Computed values

With PBEsol ΔSCF on HSE06 geometries, we obtain for a Si atom (bonded to 4 Si at 2.35 to 2.54 Å; 4.2 Å from the defect's centre; 6.6 Å into the Si from the other interface) at interstitial H (charge -1; 8.9 Å into the Si from the interface) in a stack of Si(001)–SiO2 interface (remark: atoms' shifts narrowly missed their lab check; one small model of the interface; the frozen core made Si's shifts 12% too large in test molecules) a Si 2p CLS vs. the same atom with the defect absent of -0.66 eV, an initial-state term of ΔE_B(Si 2p) relative to the same atom in the defect-free model of -0.56 eV and a Si 2p ΔBE, final-state part (with defect minus without, same atom) of -0.10 eV.